DFT results

InAlTe2S (#8) | rVV10 (remark: doubtful: the gap is so narrow that the bands may be inverted) | mean electron effective mass 0.13 electron masses